formula & space group & case & functional & magnetic moment per atom [μB per atom] \\
\hline
LaNi2S4 & I41/a & spins alternating (110) planes & hybrid DFT (HSE06) & 0.0 \\
Bi2RuCoO6 & #12 & - & hybrid DFT (HSE06) & 0.2 \\
Ni2CoCuIn2 & #156 & ε_biax = +1.5% in the (0001) plane & DFT (PBEsol) & 0.1 \\
BaSrIrO4 & #107 & - & DFT (r2SCAN) & 0.1 \\